Crystal, Symmetry, Case, Method, Remark, Mean density of states in a window of roughly ±0.4 eV centred on EF [states/eV per atom]
tetragonal ordered Ta0.5Nb0.5O2, I41md, -, RPBE, -, 0.438
orthorhombic ZnTe5, Pmna, using the CdTe5 cell parameters, DFT-LDA, doubtful, 0.551